r²SCAN+D4 run on Sb₂OS₂ (space group C2/m, #12) finished: hole conductivity effective mass (directional harmonic mean) = 1.441 mₑ
r²SCAN run on MnSO4 (space group Cmcm), +4.5% shear strain between [010] and [100] finished: magnetization M = 0.83 μ_B/atom
PBEsol run on Ti₃Sn (space group Pm3̄m, #221), on the lattice of Sc3Sn finished: electronic density of states near the Fermi level (within about 0.2 eV) = 1.834 states/eV per atom, average Fermi velocity = 1.598 10⁵ m/s, maximum spin magnetic moment on a single atom = 0.000 μB
LDA run on La₆InSn₂ (space group P6̄2m, #189) finished: electronic density of states near the Fermi level (within about 0.2 eV) = 1.433 states/eV per atom
vdW-DF-cx run on Sc₄CoPt₃ (space group Pmm2, #25) finished: electronic density of states near the Fermi level (within about 0.2 eV) = 0.833 states/eV per atom
PET-OMat-S (machine-learned potential) run on W₅TiNi₂ (space group P4̄m2, #115) finished: Hill shear modulus = 99.95 GPa, Young's modulus (Voigt–Reuss–Hill average) = 264.3 GPa, C11 = 471.6 GPa, C12 = 147.3 GPa, C13 = 134.2 GPa, C33 = 456.5 GPa
B3PW91 run on Sn₂ZnO₃ (space group P2₁/m, #11) finished: calculated electronic band gap = 1.74 eV
HSE06@PBE run on PbSnS2 (space group Amm2), on the lattice of PbSnSe2 finished: calculated lowest direct band-gap energy E_dir = 1.500 eV
DD-RSH-CAM run on C₂H₆N₄Se₂ (space group P2₁/c, #14), at 1.5 GPa finished: calculated lowest direct band-gap energy E_dir = 2.887 eV
LC-ωPBE run on CsLiHgTe₂ (space group I4̄m2, #119) finished: calculated lowest direct band-gap energy E_dir = 5.956 eV
r²SCAN run on W₄NiGaS₈ (space group F4̄3m, #216) (remark: doubtful: the average over energy may be far from the value at the Fermi level itself, and can even change the other way) finished: electronic density of states near the Fermi level (within about 0.4 eV) = 0.425 states/eV per atom
HSE06 run on yuanjiangite (AuSn), -2% biaxial strain in the (0001) plane finished: electronic density of states near the Fermi level (within about 0.2 eV) = 0.298 states/eV per atom, average Fermi velocity = 12.86 10⁵ m/s, average in-plane normal stress (+ tensile, − compressive) = -3.026 GPa